GGA-PBEsol predicts that the (110) face of B2 muriate of potash in #221 (13.2 Å thick film) has a calculated min. direct gap of 4.375 eV. Experimentally, bulk KCl (NaCl structure, Fm-3m) has a band gap of 8.5 eV (approximate value).
HSE06@PBE predicts that orthorhombic AlGaInP₃ in #20 has a calculated min. direct gap of 2.239 eV.
DFT-LDA gives an atomically thin sheet of rhombohedral SnSb₂Te₄ in #166 (thickness of 2 layers) a calculated min. direct gap of 0.333 eV.
HSE gives the (010) face of monoclinic Hg₂CdMg₂S₂Te₃ in #8 (8.7 Å thick film) a calculated min. direct gap of 2.492 eV.